First-principles data

Task: estimate the DFT (PBEsol) result for the (100) surface of LaMn2GeSi (I4mm) (8.0 Å film).
Answer: work function φ 4.02 eV

Task: estimate the DFT (r2SCAN) result for a thin film exposing the (010) face of Zn3Au2Y3 (about 10 Å thick (on the ordered crystal's own axes), with Gd for the outermost Y).
Answer: net magnetization 1.01 μB/atom